First-principles data

Crystal; Space group; Case; Functional; Remark; Result
a-Si:H supercell of composition H12Si108 (hydrogen atomic fraction 10%); -; reaction Si-Si + CH3OH → Si-OCH3 + H-Si of one molecule with one Si-Si bond, at one 2.45 Å bond picked for a low transition state, with the attacked Si bonded to 1 H and 3 Si, and the leaving Si to 4 Si at angles of 109°, 119° and 122° to the bond; transition-state theory on r²SCAN+rVV10; "not checked against measurements; a learned potential made the glass; some cells of the glass have a lower form; no tunnelling or back reaction"; "log10 of the number of reactions per bond per second at 400 °C when equilibrated with the gas at 1 bar -0.8; log10 of the number of reactions per bond per second at 900 °C when equilibrated with the gas at 1 bar 1.3"
indium(III) phosphide (InP); #216; interstitial Cu at the In-core 90° Lomer dislocation, Burgers vector 1/2⟨110⟩, line along ⟨110⟩, glide plane (001), core structure: 5/7 ring, one defect per 16.7 Å of line; dielectric-dependent r²SCAN hybrid on r²SCAN geometries; "the same calculation in r2SCAN missed its lab check in Si; includes the potential of a charged line, which depends on the cell; the crystal between the cell's cores is strongly sheared"; binding energy to the dislocation in charge state +1 (positive = attractive) 0.63 eV